monoclinic Ta2W4Mo (space group No. 8), Ta_W (q = 0) (site 1 of 4), simulation box of 28 atoms by r2SCAN => D(E) averaged from about 0.4 eV below to about 0.4 eV above E_F 0.453 states/eV per atom